Task: estimate the r2SCAN+U result for Sr3Fe2O5 (Immm).
Answer: mean atomic volume 14.6 Å³ per atom

Task: estimate the r2SCAN+rVV10 result for monoclinic SnHgAg2Se2S2 (C2).
Answer: calculated bandgap 0.18 eV

Task: estimate the r²SCAN result for the (10-11) hexagonal Fe3Zr2Si surface (P63/mmc).
Answer: work function φ 3.43 eV

Task: estimate the r²SCAN result for tetragonal SnAlNi6 (P4/mmm).
Answer: mean atomic volume 11.8 Å³ per atom